When an In atom (neighbours O at 2.09, 2.09, 2.15, 2.17 and 2.23 Å; nearest metal Ga at 3.20 Å; 2.42 Å from the defect) at interstitial H (charge +1; as a hydroxyl; nearest metals In at 2.4 Å, In at 2.6 Å, Ga at 2.9 Å, In at 3.0 Å and Ga at 3.1 Å) in amorphous InGaZnO4 is calculated with LAK ΔSCF on r2SCAN geometries (remark: not checked against measurements; a learned potential made the glass; without the cell's charged background, about 0.2 eV higher per unit of positive charge), the In 3d binding energy relative to the average for indium in the defect-free film is 0.54 eV.

We ran PBEsol on Hf migration by the interstitial mechanism in beta-Si3N4 in P63/m (path: the lowest for long-range travel along one line, charge +2) (remark: the supercell may bias an open shell's anisotropy; not checked against measurements) and found that its strain derivative of the migration barrier for biaxial strain in the (001) plane (tensile positive) is -54 meV/%, its lower limit over orientations of the slope of hopping barrier versus tensile strain, uniaxial loading along [100] is -77 meV/% and its maximum strain derivative of the migration barrier over orientations, uniaxial stress along [100] (tensile strain positive) is 35 meV/%.

When a Zn atom (neighbours O at 1.95, 2.00, 2.04 and 2.10 Å; nearest metal Zn at 2.79 Å; 2.59 Å from the defect) at interstitial H (charge +1; as a hydroxyl; nearest metals Zn at 2.4 Å, Zn at 2.6 Å, Zn at 2.6 Å, Zn at 2.6 Å and Zn at 2.7 Å) in In-Zn-O in the amorphous phase (In:Zn at. ratio 1:2) is calculated with r²SCAN (remark: such values missed their lab check; a learned potential made the glass; the structure isn't a minimum in HSE06; the sign means little, as η is near 1), the zinc-67 quadrupolar coupling C_Q is 18.4 MHz and the η (EFG) is 0.94.

When thermal ALD of Mo on Mo(110) from MoF6, then CH3OH (doses: 10 Pa for 2 s then 100 Pa for 10 s, with 5 s purges) is calculated with a mean-field microkinetic model on RPBE//rev-vdW-DF2 (worse than guessing on published processes) (remark: this model missed its lab check; saturation is unsure, as dense layers rebuild the surface; no growth of Mo, with solid MoF3 favoured; that may be false, as this functional puts deposition too far uphill), the net Mo GPC at 100 °C is 0.00 atoms/nm², the net Mo GPC at 200 °C is 0.00 atoms/nm², the net Mo GPC at 300 °C is 0.00 atoms/nm² and the net Mo GPC at 400 °C is 0.00 atoms/nm².

We ran harmonic transition-state theory on rev-vdW-DF2 on the reaction Ru(tmm)* → Ru(CH2C(CH)CH2)* + H* on Al-terminated RuAl(100) precovered with 1.9 tmm per nm² (1.07 nm² cell, tmm: trimethylenemethane) (remark: this method missed its lab check on clean surfaces' barriers; the barrier may be too low, as DFT didn't follow the whole path; may be too fast, as any rise to the separated fragments isn't counted) and found that its base-10 logarithm of the forward reaction rate constant in s⁻¹ at 200 °C is -4.2, its base-10 logarithm of the forward reaction rate constant in s⁻¹ at 300 °C is -1.2 and its base-10 logarithm of the forward reaction rate constant in s⁻¹ at 400 °C is 0.8.

We ran r²SCAN on layered hexagonal AlN co-doped with 16.7 cat% Mg and 8.33 cat% Ta, held flat (εxx = εyy = -2% referred to the wurtzite phase's (0001) plane, one SQS realization, Al₃₆Mg₈Ta₄N₄₈) (remark: not checked against measurements) and found that its relative energy with respect to the wurtzite film is 480.4 meV per formula unit.

When an unsupported (001) film with a thickness of 1.77 nm, made of NbAs in I4₁md (asymmetric slab of 12 atomic layers, Nb-terminated top surface) is calculated with r²SCAN (remark: magnetic here, unlike the bulk, perhaps spuriously), the Fermi-level DOS per atom is 0.262 states/(eV atom).

We ran r2SCAN-D4//ωB97X-D3(BJ) on the gas-phase dissociative ionization e⁻ + Sn(OH)(Me-amd) → Sn(Me-amd) + OH⁺ + 2 e⁻ (Me-amd: N,N'-dimethylacetamidinato) (remark: not checked against measurements) and found that its thermochemical threshold at 0 K is 16.82 eV.

We ran r2SCAN + T-matrix on a Be_C center in 4H-SiC (4H, C k site, +4 charge state, off-center Be, resembling a vacancy–interstitial pair) (remark: not checked against measurements; the defect's scattering is probably a little low; a weak resonance can come from the cell's size) and found that its resonance frequency for phonon scattering is 4.6 THz.

We ran rev-vdW-DF2 on an adlayer of atomic N on Ir(111) (1.03 nm² cell) and found that its WF at 13.6 per nm² is 7.23 eV, its average Bader charge per adsorbate at a coverage of 13.6 nm⁻² is -0.60 e, its WF at 15.5 per nm² is 7.52 eV and its average Bader charge per adsorbate at a coverage of 15.5 nm⁻² is -0.58 e.

When a neutral O atom on N's site in clean GaN(10-10), strained by −3.0% in its plane (1.24 nm² cell) is calculated with r2SCAN+rVV10 (remark: this method missed its lab check; the reference has a trapped carrier, so it depends on that one's depth), the ΔE_seg from layer 6 to the surface layer, negative when the atom prefers the surface layer is -1.91 eV and the energy change on moving the atom from the sixth to the fourth layer is -0.22 eV.

When the reaction WBr5(g) → W(s) + 5/2 Br2(g) is calculated with r2SCAN+rVV10//rev-vdW-DF2 (remark: this method missed its lab check, putting depositions too far uphill), the ZPE-uncorrected reaction energy (electronic energies only) is 3.61 eV, the reaction free energy at 200 °C with each gas at 1 bar is 2.70 eV, the reaction free energy at 300 °C with each gas at 1 bar is 2.53 eV and the reaction free energy at 400 °C with each gas at 1 bar is 2.36 eV.

We ran LDA on wz-Al₀.₇₅Sc₀.₂₅N:Mg,Si with 8.33% Mg and 8.33% Si as percentages of all cation sites (zero stress, one Al₂₈Sc₁₂Si₄Mg₄N₄₈ special quasirandom structure (SQS)) (remark: the same calculation in r2SCAN+rVV10 missed its lab check) and found that its ε∞,⊥ is 5.18 and its ε∞,∥ is 5.47.

When the (Hᵢ + Hᵢ) complex in GaN (global-minimum configuration found for each charge state) is calculated with DD-r2SCAN (remark: the pair may not be bound; not checked against measurements), the lowest diagonal component of the elastic dipole tensor in its principal axes, for charge state +2 and a Fermi level at the valence band edge (positive if it swells the crystal) is 12.3 eV, the intermediate principal value of the elastic dipole tensor (positive = expansive) for charge state +2, Fermi level at the VBM is 16.8 eV and the maximum principal elastic dipole, charge +2, EF − E_VBM = 0 (positive for expansion) is 17.4 eV.

We ran PBE0-D3(BJ)//ωB97X-D3(BJ) on OsOCl⁺ formation from gas-phase OsOCl₂ (e⁻ + OsOCl₂ → OsOCl⁺ + Cl + 2e⁻) (remark: not checked against measurements; includes a large, rough spin-orbit shift; a ground state's spin is unsure) and found that its thermochemical threshold at 0 K is 13.07 eV.

We ran PBEsol on r2SCAN geometries on the model's 13 Zr atoms bonded to six O in the amorphous ZrO2 in a stack of a-ZrO₂ between platinum (111) contacts (remark: atoms' shifts narrowly missed their lab check; one small model of the interface; the shift's zero is unsure by a few tenths of an eV) and found that its avg. initial-state Zr 3d BE shift vs. the mean BE in a-ZrO₂, 3–5.5 Å from the metal is -0.14 eV, its minimum initial-state ΔEB(Zr 3d) relative to the mean EB at 3–5.5 Å from the metal in amorphous ZrO₂ is -0.60 eV and its maximum Zr 3d initial-state CLS with respect to the average line position 3–5.5 Å from the metal in a-ZrO₂ is 0.09 eV.

When an O atom (bonded to 2 Si at 1.67 to 1.68 Å and 1 In at 2.34 Å; 5.4 Å from the defect's centre; 2.9 Å into the amorphous SiO2 from the interface) at an O vacancy (charge +2; 1.3 Å into the amorphous InGaZnO4 from the interface) in a stack of non-crystalline SiO₂ layer over a non-crystalline InGaZnO₄ underlayer is calculated with PBEsol ΔSCF on HSE06 geometries (remark: atoms' shifts narrowly missed their lab check; one small model of the interface; includes a wider rearrangement of the stack; atoms move off their sites; not converged with the cell's size), the O 1s CLS vs. the same atom with the defect absent is 1.52 eV and the ΔEB^initial(O 1s) vs. the same atom without the defect is 1.98 eV.

We ran HSE06 on r2SCAN+rVV10 geometries on polar orthorhombic ZrO₂ (space group Pca2_1) with 3.12% of the cations replaced by Y and 3.12% by Nb (zero stress, single Zr₃₀YNbO₆₄ SQS, homogeneous polarization switching via Pbcm, O ions crossing the cation planes) (remark: not checked against measurements) and found that its transition-state energy for polarization switching, relative to the initial polar state is 161.7 meV per formula unit.

We ran B2GP-PLYP-D3(BJ)//ωB97X-D3(BJ) on gaseous Mo(iPrCp)2H2 (name: dihydridobis(isopropylcyclopentadienyl)molybdenum) (remark: not checked against measurements; the ion is at best metastable) and found that its adiabatic electron affinity Eea is -0.61 eV and its vertical detachment energy (VDE) of the anion is 0.48 eV.

We ran r2SCAN+rVV10 on a C atom (in C4H11OSi; bonded to 3 H and C) of the adsorbed product of the step O-H* + SiMe3(OEt) → O-SiMe2(OEt)* + CH4 on α-cristobalite SiO2(101) with 4.9 single silanols per nm² (coverage 0.61 per nm²) (remark: the product may have lower forms) and found that its d(C–H) is 1.09 angstrom, its C–C bond length is 1.51 angstrom and its height h above the top non-H atom of the adsorbate-free slab is 1.6 angstrom.

We ran optB88-vdW//rev-vdW-DF2 on CH* → C* + H* on Ni/Si-terminated NiSi(111) (remark: not checked against measurements; the surface itself rearranges) and found that its reaction energy relative to isolated adsorbed species, without coadsorbate interactions is 0.39 eV.

We ran HSE06 (partly with r2SCAN force constants) + T-matrix and Boltzmann transport on a C_Al center in AlN (1E20 defects/cc, defect charge +1, free-carrier scattering off) (remark: the same calculation in r2SCAN missed its lab check on dopants that give free carriers) and found that its average phonon-defect scattering rate at 2 THz due to the mass difference only is 0.034 ns⁻¹, its average phonon-defect scattering rate at 3 THz due to the mass difference only is 0.17 ns⁻¹, its average phonon-defect scattering rate at 4 THz due to the mass difference only is 0.52 ns⁻¹, its average phonon-defect scattering rate at 6 THz due to the mass difference only is 2.7 ns⁻¹, its average phonon-defect scattering rate at 8 THz due to the mass difference only is 16 ns⁻¹ and its average phonon-defect scattering rate at 12 THz due to the mass difference only is 57 ns⁻¹.

We ran r²SCAN on Zn at the fcc Rh Σ5 (210)[001] symmetric tilt GB (site of lowest segregation energy, one solute atom per 0.81 nm²) and found that its d_min(Zn-Rh) at the Zn solute is 2.38 angstrom, its Q_Bader(Zn solute) is 0.45 e and its Voronoi volume VV of solute Zn is 14.4 Å³.

We ran r²SCAN on a Sr_C center in C in Fd3̄m (-1 charge state with 1 unpaired e⁻) (remark: its structure depends on the supercell's size) and found that its strontium–carbon distance for the 2 closest carbon neighbors is 1.98 angstrom, its spring constant along the Sr–C axis for each of the 2 nearest C atoms is 24.2 eV/Å², its Sr–C distance (3rd to 4th nearest C atoms) is 2.08 angstrom and its Sr–C stretching force constant for the 3rd to 4th nearest C atoms is 22.2 eV/Å².

When the gas-phase reaction V(OEt)4 + H2O → V(OH)(OEt)3 + EtOH is calculated with ωB97M-V//PBE0-D3(BJ) (remark: not checked against measurements; the barrier from the reactants' complex may be much higher), the one-step activation enthalpy at 298 K relative to the separated reactants is 15.8 kJ/mol, the GTS − ΣG(separated reactants) at 298 K and 1 bar, one step is 68 kJ/mol, the GTS − ΣG(separated reactants) at 500 K and 1 bar, one step is 103 kJ/mol and the GTS − ΣG(separated reactants) at 700 K and 1 bar, one step is 137 kJ/mol.

When CoSi (201) in P2₁3 (outer planes as cut: Si/Si/Co/Co at depths of 0.0/0.3/0.4/0.6 Å) is calculated with r2SCAN+rVV10//rev-vdW-DF2 (remark: not checked against measurements), the specific surface energy is 2.88 J/m².

We ran B2GP-PLYP-D3(BJ)//ωB97X-D3(BJ) on the gas-phase dissociative electron attachment e⁻ + MoCp(allyl) → MoCp⁻ + allyl (remark: not checked against measurements; a ground state's spin is unsure) and found that its thermochemical threshold at 0 K is 2.97 eV.

When an N DB with two Si back bonds and one Ga back bond near the Si₃N₄/Al₀.₂₅Ga₀.₇₅N interfaces on the polar faces (1.4 Å into the amorphous Si3N4 from interface 1, the metal face, (0001), of Al0.25Ga0.75N against Si3N4, total charge 0, reaction: N• + H2 → N-H + H) is calculated with r2SCAN + transition-state theory with a kT/h prefactor (remark: one path at one site in one model; not checked against measurements), the lg(kf/s⁻¹), ZPE-corrected, at 125 °C is 6.2, the lg(kf/s⁻¹), ZPE-corrected, at 400 °C is 9.2, the log10(k_rev/s⁻¹) with zero-point energy correction at 125 °C is 8.2 and the log10(k_rev/s⁻¹) with zero-point energy correction at 400 °C is 10.3.

When Ni(cyclo[CCHCHCHCH]) adsorbed on Si-terminated NiSi2(111) is calculated with rev-vdW-DF2 (remark: some starts fell apart, so it may be short-lived), the q_Bader(ads) is -0.76 e, the work function change upon adsorption at one adsorbate per 1.15 nm² is -0.45 eV and the highest harmonic vibrational frequency of the adsorbate is 3151 cm-1.

When the gas-phase reaction Ti(NMe2)3(OSiH3) → Ti(NMe2)2(OSiH3) + NMe2 is calculated with a collision-limit estimate on r2SCAN-D4//PBE0-D3(BJ) (remark: not checked against measurements), the upper bound on log10(k∞/s⁻¹) at 200 °C is -15.1, the upper bound on log10(k∞/s⁻¹) at 300 °C is -8.9 and the upper bound on log10(k∞/s⁻¹) at 400 °C is -4.6.

We ran DD-r2SCAN on a S_O center in baddeleyite (ZrO₂) (O sublattice position coordinated by 3 Zr atoms, mean separation 2.09 Å, total spin magnetization 1 μB (charge state +5), 0 μB (charge state +4), metastable state of the +4 defect) (remark: it has rearranged away from the named sites; one charge is never the lowest (negative U); an unsure charge correction; such values missed their lab check) and found that its vertical optical emission energy, conduction band to defect, charge +5 before capture is 3.85 eV.

We ran CCSD(T)//ωB97X-D3(BJ) on the dipolar dissociation (DD) channel e⁻ + POF₃ → O⁻ + [PF₃]⁺ + e⁻ (gas phase) (remark: not checked against measurements) and found that its thermochemical threshold at 0 K is 15.53 eV.